First-principles data

tetragonal ordered Cs0.5K0.5CaBi (space group P4mm, tetragonal) was studied in r²SCAN+rVV10 shifted to the HSE06 gap, where its refractive index at 589 nm (across c) equals 3.26 and its refractive index at 589 nm (along c) equals 3.43. monoclinic Br1 I3 Pb3 S1 (space group P2_1/m, monoclinic) was studied in r²SCAN+rVV10 shifted to the HSE06 gap, where its refractive index at 589 nm (at 7° from c) equals 2.74, its refractive index at 589 nm (nearly perpendicular to the bc plane) equals 2.83 and its refractive index at 589 nm (along b) equals 2.86. Within r²SCAN+rVV10 shifted to the HSE06 gap, C16H24AgKN4O12 (space group I4/m) is found to have a refractive index at 589 nm (across c) of 1.70 and a refractive index at 589 nm (along c) of 1.83. monoclinic Br4 Cl2 Os1 Tl2 (space group C2/m, monoclinic) was studied in r²SCAN+rVV10 shifted to the HSE06 gap, where its refractive index at 589 nm (along b) equals 2.51, its refractive index at 589 nm (at 4° from c) equals 2.52 and its refractive index at 589 nm (nearly perpendicular to the bc plane) equals 2.58. Within r²SCAN shifted to the HSE06 gap, monoclinic K1 P2 S7 V1 (space group C2, monoclinic) is found to have a refractive index at 589 nm (along c) of 2.14, a refractive index at 589 nm (along b) of 2.32 and a refractive index at 589 nm (perpendicular to the bc plane) of 2.37. Within r²SCAN+rVV10 shifted to the HSE06 gap, monoclinic B1 H8 Li1 N2 (space group Cc, monoclinic) is found to have a refractive index at 589 nm (along b) of 1.56, a refractive index at 589 nm (at 4° from c) of 1.56 and a refractive index at 589 nm (nearly perpendicular to the bc plane) of 1.58. LiHSeO3 (space group P212121) was studied in r²SCAN shifted to the HSE06 gap, where its refractive index at 589 nm (along a) equals 1.64, its refractive index at 589 nm (along b) equals 1.74 and its refractive index at 589 nm (along c) equals 1.77. orthorhombic Cl3 Hg1 Li1 (space group Cmc2_1, orthorhombic) was studied in r²SCAN+rVV10 shifted to the HSE06 gap, where its refractive index at 589 nm (along a) equals 1.93, its refractive index at 589 nm (along b) equals 1.94 and its refractive index at 589 nm (along c) equals 1.95. C8H13Br2NO4 (space group P21) was studied in r²SCAN+rVV10 shifted to the HSE06 gap, where its refractive index at 589 nm (at 8° from c) equals 1.64, its refractive index at 589 nm (along b) equals 1.68 and its refractive index at 589 nm (nearly perpendicular to the bc plane) equals 1.77. Within r²SCAN shifted to the HSE06 gap, tetragonal Ce2 O2 Po1 (space group I4/mmm, tetragonal) is found to have a refractive index at 589 nm (across c) of 2.68 and a refractive index at 589 nm (along c) of 2.59. monoclinic Cl4 Cs3 Np1 O2 (space group C2/c, monoclinic) was studied in r²SCAN+rVV10 shifted to the HSE06 gap, where its refractive index at 589 nm (at 8° from a) equals 1.63, its refractive index at 589 nm (along b) equals 1.65 and its refractive index at 589 nm (nearly perpendicular to the ab plane) equals 1.67. wurtzite-derived ZnTiN2 was studied in r²SCAN shifted to the HSE06 gap, where its refractive index at 589 nm (along a) equals 2.70, its refractive index at 589 nm (along b) equals 2.67 and its refractive index at 589 nm (along c) equals 2.74.